crystal	theory	result
a Σ3(111) grain boundary in Cu with C in hole 3 and its roomy atom taken out and its tight atom taken out, in a 3-fold cell	r2SCAN (our DFT code, relaxing)	grain boundary segregation energy per defect -0.276 eV; grain boundary energy per unit area 1.47 J/m²; excess volume Vex 1.20 Å; RA product 0.4868 fΩ m²
As diffusion via the Ge–O–Si⁴⁺ path at a -5.0%-strained Si(111)/SiO₂ interface (model A, Ge on a Si³⁺ site, across site 25, ∠Si–O–Si = 142°)	HSE06 (CP2K, on a learned potential's structure, spin orbit: False)	formation energy referenced to the atom in crystalline Si 1.83 eV; hop reaction energy (EFS − EIS) 1.48 eV